Si dangling bond (backed by three O) with added O near the interface of SiO2 on the polar faces of 4H-SiC, 4.6 Å into the amorphous SiO2 from interface 1, the Si face (0001) of 4H-SiC against SiO2; HISS (remark: one site in one model; the site was built around H, so may be tight; a lower structure may be missing; the passivant also bonds to other atoms; not checked against measurements); binding energy (positive if bound) relative to a free O atom (charge -1 before and after): 7.69 eV; binding energy (positive if bound) relative to a free O atom (Fermi level at mid-gap of 4H-SiC): 5.32 eV; binding energy (positive if bound) relative to a free O atom (Fermi level at the CBM of 4H-SiC): 7.69 eV